Simulation summary

B3Sb2As (P3m1)
functional: PBEsol
hole mass (harmonic mean over directions): 0.217 m_e

niobium disulfide (R-3m, No. 166)
functional: r2SCAN+SOC
density of states within about 0.2 eV of the Fermi level: 0.617 states/eV per atom
mean Fermi velocity: 4.361 10⁵ m/s

SrHOCl (C2/m, No. 12)
functional: r2SCAN
density: 3.109 g/cm³
mean distance to the nearest neighbour: 1.818 Å
lattice constant a: 10.25 Å
lattice constant b: 4.220 Å
lattice constant c: 7.154 Å
β of the conventional cell: 104.8 °

Sb2AlP2As (I4/mmm, No. 139)
functional: PET-OMAD-S (machine-learned potential)
elastic constant C11: 130.6 GPa
elastic constant C12: 85.20 GPa
elastic constant C13: 24.93 GPa
elastic constant C33: 188.0 GPa
elastic constant C44: -11.35 GPa